Simulation summary

Compound; System; Theory; Remark; Et − Ev (-1/-2), a-In2O3 [eV]; EC − Et (-1/-2, a-In2O3) [eV]; Et − Ev (-1/-2), a-HfO2 [eV]; EC − Et (-1/-2, a-HfO2) [eV]
interstitial oxygen near the interface between amorphous HfO2 and the underlying amorphous In2O3; a-In2O3 side, 1.4 Å from interface 1, nearest neighbors 2 In and 1 O (q = +2), 4 In (q = -2); HSE06 hybrid DFT; "one site in one model; a metastable level; the glass itself may hold the carrier; not converged with the cell's size; this method missed its lab check"; 1.15; 0.89; 1.42; 4.13